Calculations on the transition state of the gas-phase ligand exchange RuCl4 + SiH3N(CH3)2 → Ru(N(CH3)2)Cl3 + SiH3Cl (singlet path) with ωB97X-V yield a magnitude of the imaginary frequency of 151 cm-1 and a total Hirshfeld charge on the first reactant's atoms of -0.14 e. With ωB97X-D3(BJ), we obtain for the transition state of the gas-phase reaction HN(CH3)2 + SiH(OSiH3)3 → H2 + Si(OSiH3)3(N(CH3)2) (singlet path; second reactant: a molecular model of a hydride; surface modeled: silica) a magnitude of the imaginary frequency of 799 cm-1 and a total Hirshfeld charge on the first reactant's atoms of 0.31 e. With ωB97X-D3(BJ), we obtain for the transition state of the gas-phase reaction Ru(cymene) + Si(NH2)4 → RuH(NHSi(NH2)3)(cymene) (triplet path; second reactant: a molecular model of an amino group; surface modeled: silicon nitride; cymene: p-cymene) (remark: another of the model's groups binds in the highest saddle, which may lie too low) a magnitude of the imaginary frequency of 1170 cm-1, a total Hirshfeld charge on the first reactant's atoms of 0.12 e and a net spin population on the first reactant's atoms of 1.64. With ωB97X-D3(BJ), we obtain for the gas-phase transition state leading from CH3CH2OH + Si(CH3)(OSiH3)3 to CH4 + Si(OSiH3)3(OCH2CH3) (singlet path; second reactant: a molecular model of a methyl; surface modeled: a low-k organosilicate) a magnitude of the imaginary frequency of 1224 cm-1, a H-Si distance (additional bond between the two reactants) of 1.82 Å, a H-Si Mayer bond order (additional bond between the two reactants) of 0.18 and a total Hirshfeld charge on the first reactant's atoms of 0.06 e. Calculations on the transition state of the gas-phase ligand exchange Ga(C2H5)3 + Si2H6 → GaH(C2H5)2 + CH3CH2SiH2SiH3 (singlet path) with ωB97X-D3(BJ) yield a magnitude of the imaginary frequency of 319 cm-1, a Ga-Si distance (additional bond between the two reactants) of 2.62 Å, a Ga-Si Mayer bond order (additional bond between the two reactants) of 0.30 and a total Hirshfeld charge on the first reactant's atoms of 0.10 e. Calculations on the TS of the oxidative addition PtCl2(CO)(g) + N2H4(g) → Pt(NH2)2Cl2(CO)(g) (singlet path) with ωB97X-D3(BJ) (remark: spin-contaminated) yield a magnitude of the imaginary frequency of 481 cm-1, a C-N distance (additional bond between the two reactants) of 3.87 Å, a C-N Mayer bond order (additional bond between the two reactants) of 0.13, a total Hirshfeld charge on the first reactant's atoms of -0.10 e and a magnitude of the net spin population on the first reactant's atoms of 0.37. Calculations on the first-order saddle point along the gas-phase silylation pathway from RhCl(CO)2 + SiH2Cl2 to Rh(SiHCl2)(CO)2 + HCl (singlet path, step 2 of 2) with ωB97X-D3(BJ) yield a magnitude of the imaginary frequency of 464 cm-1, a Rh-H distance (additional bond between the two reactants) of 1.68 Å, a Rh-H Mayer bond order (additional bond between the two reactants) of 0.44 and a total Hirshfeld charge on the first reactant's atoms of 0.10 e. Calculations on the transition state of the gas-phase oxidative addition Ir(acac) + SiH2Cl2 → Ir(SiH2Cl)(acac)Cl (singlet path; acac: acetylacetonate) with ωB97X-D3(BJ) yield a magnitude of the imaginary frequency of 35 cm-1 and a total Hirshfeld charge on the first reactant's atoms of -0.15 e.